Compound	Space group	Theory	Gravimetric heat capacity at constant volume (298 K) [J g⁻¹ K⁻¹]
AlSiO3	P-31m	r²SCAN	0.741